First-principles data

Within r2SCAN+rVV10, the (010) surface of Ba2SnTe5 (Pnma) (ending in Te over Te) is found to have a work function φ of 5.8 eV.